Calculated properties

harmonic transition-state theory on RPBE//rev-vdW-DF2 gives the reaction 2 NH2* → NH3* + NH* on N/Ti-terminated TiN(100) a log10 of the forward rate constant in s⁻¹ (200 °C, per site at unit coverages) of 7.8, a log10 of the forward rate constant in s⁻¹ (300 °C, per site at unit coverages) of 8.5 and a log10 of the forward rate constant in s⁻¹ (400 °C, per site at unit coverages) of 9.0.
ωB97M-V/C-PCM//B3LYP-D4 predicts that the aqueous cleavage of the Si-Si bond of SiH-Si at a corner of a ten-atom cage cut from silicon and capped with H, as on a (111) face (a cluster model of silicon) by HF (3 further explicit waters, etchant at 1 mol/L, an alternative to the lowest path found, direct path with no adduct) (remark: this method missed its lab check) has a Gibbs energy barrier at 25 °C (largest rise from the reactants or any minimum reached first) of 140.5 kJ/mol.
optB88-vdW//rev-vdW-DF2 gives RhCl(CO)2* → RhCl(CO)* + CO* on Rh(111) precovered with 6.0 O atoms/nm² (1.01 nm² cell) (remark: the same calculation in rev-vdW-DF2 missed its lab check on clean surfaces' barriers; the barrier may be too high, as the path starts above the reactants' lowest state) an activation barrier from the adsorbed reactant of 0.45 eV, an energy of the transition state relative to the gas-phase reactant of -2.17 eV and an energy of the transition state less that on the clean surface, both relative to the gas of 1.09 eV.
PBE0-D3(BJ)//ωB97X-D3(BJ) gives the gas-phase dissociation Mo(NtBu)2(NMe2) → Mo(NtBu)2 + NMe2 (remark: not checked against measurements; a ground state's spin is unsure) a bond dissociation energy at 0 K of 3.54 eV.
optB88-vdW//rev-vdW-DF2 gives N2O on Ir(111) (remark: the same calculation in rev-vdW-DF2 missed its lab check) an adsorption energy (negative if bound) of -0.59 eV and a formation energy (against NH3(g), H2O(g) and H2(g)) of 3.71 eV.
DD-r2SCAN predicts that interstitial Ga in β-Ga2O3 (C2/m) (in its lowest form at each charge) (remark: not checked against measurements) has a lowest principal value of the elastic dipole (positive if it expands the crystal) (charge +1, Fermi level at the valence band top) of 20.9 eV, a middle principal value of the elastic dipole (positive if it expands the crystal) (charge +1, Fermi level at the valence band top) of 21.8 eV and a highest principal value of the elastic dipole (positive if it expands the crystal) (charge +1, Fermi level at the valence band top) of 25.8 eV.
LAK on r2SCAN geometries gives an In atom (bonded to 5 O; 3.42 Å from the defect) at interstitial H (charge -1; as H on metal; nearest metals Zn at 1.7 Å, Ga at 1.8 Å, Zn at 2.7 Å, Ga at 2.9 Å and Zn at 3.0 Å) in amorphous InGaZnO4 (remark: such values missed their lab check, which had only other elements; a learned potential made the glass; usually not the lowest form at this charge) a quadrupole coupling C_Q of ¹¹⁵In of -157 MHz.
HSE06 hybrid DFT predicts that Ce:HfO2 (tetragonal P42/nmc, 12.5 cat.% Ce, clustered on adjacent cation sites) (stress-free, Hf28Ce4O64 cell) (remark: the same calculation in r2SCAN+rVV10 missed its lab check; the tetragonal cell is distorted, and is tetragonal only on average; the cell is held, and may deform if free; functionals disagree widely) has a mean static permittivity (at fixed strain) of 27.9, a lowest principal static permittivity (at fixed strain) of 20.3, a middle principal static permittivity (at fixed strain) of 30.0 and a highest principal static permittivity (at fixed strain) of 33.3.
PBE0-D3(BJ)//ωB97X-D3(BJ) gives the exit-channel complex of the gas-phase Al(CH3)3 + SiF(OSiH3)3 → Al(CH3)2F + Si(CH3)(OSiH3)3 reaction (singlet; second reactant: a molecular model of a fluoride; surface modeled: silica) (remark: not checked against measurements) an enthalpy at 298 K relative to the separated reactants of -142.5 kJ/mol.
r2SCAN+rVV10 predicts that the reaction Al-O + HF → Al-F + H-O of one molecule with one Al-O bond in vitreous HfAl2O5 (at one 1.84 Å bond picked as typical, with the attacked Al bonded to 6 O, and the leaving O to 3 Al at angles of 98° and 105° to the bond, in the product) (remark: a learned potential made the glass; other bonds change too; the molecule splits at another bond first; the attacked bond doesn't fully break) has a Bader charge of the attacked Al of 2.52 e, a Bader charge of the leaving O of -1.50 e, a Bader charge of the molecule's F of -0.85 e and a Bader charge of the transferred H of 0.64 e.
ωB97X-D3(BJ) predicts that the gas-phase reaction HfCl4 + Si(OCH3)(OSiH3)3 → Hf(CH3O)Cl3 + SiCl(OSiH3)3 (second reactant: a molecular model of a methoxy group; surface modeled: silica) has a reaction entropy at 298 K and 1 bar of 21.0 J/(mol K) and a zero-point contribution to the reaction enthalpy of -1.8 kJ/mol.
scalar-relativistic r2SCAN gives an isolated pair of neutral Mn and Tl atoms (lowest electronic state found, relative to the separate atoms) (remark: not checked against measurements; lacks spin-orbit coupling, which matters here) an interaction energy (1.6 Å apart) of 15.58 eV, an interaction energy (1.8 Å apart) of 6.222 eV, an interaction energy (2 Å apart) of 2.172 eV, an interaction energy (2.2 Å apart) of 0.473 eV, an interaction energy (2.4 Å apart) of -0.483 eV and an interaction energy (2.6 Å apart) of -0.868 eV.
r2SCAN+rVV10 gives the reaction [C4H10O3Si]H* + MoO2Cl2 → [C4H10O3Si]MoO2Cl* + HCl at a full inhibitor layer of butyltrihydroxysilane (bound by Si(nBu)(OH)3 + OH* → SiC4H11O3* + H2O; 3.6 per nm²), less one molecule per cell, on amorphous Al2O3 with 7.2 OH/nm² (1.11 nm² cell) (remark: not checked against measurements; one patch of a glass that a learned potential made; the reference layer relaxed to a lower form; the separated products may be too high; the slab has a lower form) a reaction energy (from the separated reactants to the separated products) of 0.05 eV.
r2SCAN+rVV10 gives Hf0.5Zr0.5O2 in the tetragonal P42/nmc structure with Be replacing 6.25% of the cations, charge-balanced by vacancies on 3.12% of the O sites (stress-free, one quasi-random Hf15Zr15Be2O62 cell) (remark: this method missed its lab check; functionals disagree widely) a mean static permittivity (at fixed strain) of 36.9, a lowest principal static permittivity (at fixed strain) of 19.2, a middle principal static permittivity (at fixed strain) of 43.7 and a highest principal static permittivity (at fixed strain) of 47.7.
ωB97X-D3(BJ) predicts that the reaction of Co(CH2CHCH2)(CO)3 with N2H4 to form Co(NH2NH)(CO)3 and CH3CHCH2 in the gas phase has a Co-C distance (reacting bond in the first reactant) of 1.99 Å, a Co-C Mayer bond order (reacting bond in the first reactant) of 1.93, a Hirshfeld charge on the Co in the first reactant of -0.02 e, a H-N distance (reacting bond in the second reactant) of 1.02 Å and a H-N Mayer bond order (reacting bond in the second reactant) of 0.99.
r2SCAN+rVV10//rev-vdW-DF2 gives the elementary step CH3CHCH3* + * → CH3CCH3* + H* on NiSi2(111) with Si termination (remark: the same calculation in rev-vdW-DF2 missed its lab check) an activation barrier from the adsorbed reactant of 1.88 eV.